Within PBEsol on HSE06 geometries, a substitutional Bi impurity at the Hf site (BiHf) in zircon-type hafnium orthosilicate (charge 0, spin 1/2, about D2d symmetry, nucleus: O with 1 Si at 1.63 Å, 1 Hf at 2.20 Å and 1 Bi at 2.21 Å, 2.21 Å from the atom with the most spin, mean of 4 alike) is found to have a ¹⁷O isotropic hyperfine coupling constant of -50.3 MHz, a ¹⁷O dipolar hyperfine coupling T (A∥ = a_iso + 2T) of -15.2 MHz, an e²qQ/h for ¹⁷O of 3.77 MHz and a N↑ − N↓ in the atom's Voronoi cell of 0.095 electrons.